gallium arsenide (GaAs) (F4̄3m, No. 216), F_i at the As core of the Lomer edge dislocation, Burgers vector 1/2⟨110⟩, line along ⟨110⟩, glide plane (001), core structure: 5/7 ring, one defect per 16.0 Å of line by r2SCAN (remark: the crystal between the cell's cores is strongly sheared) → d_min(F–X) in bulk, X = any neighboring atom, charge state -1 2.30 Å, Lowdin charge of F, bulk defect in charge state -1 -0.52 e